First-principles data

Within r2SCAN+rVV10, a 4-atom Mo cluster on monolayer 1T-SnS2 (remark: this method missed its lab check; reactions weren't searched for, so a lower one may exist) is found to have an energy of the configuration with broken surface bonds relative to the lowest-energy intact one of -4.98 eV.